First-principles data

Ag₂CuAl₅ [Cmmm], (010)-plane biaxial strain: -2.25%, cell clamped out of plane by r²SCAN => DOS within ~0.2 eV of E_F 0.325 states/eV per atom, average in-plane stress (tensile positive) -6.635 GPa
MnRhCoGe [F4̄3m], +1% axial strain in the [111] direction by LDA => DOS within ~0.2 eV of E_F 0.380 states/eV per atom, Fermi velocity averaged over the Fermi surface 4.624 10⁵ m/s, spin polarization near the Fermi level 35.24 %, maximum spin magnetic moment on a single atom 3.267 Bohr magnetons, magnetocrystalline anisotropy energy (MAE, easy axis positive) 0.011 meV atom⁻¹, MCA energy density (+ easy axis, − easy plane) 0.148 MJ/m³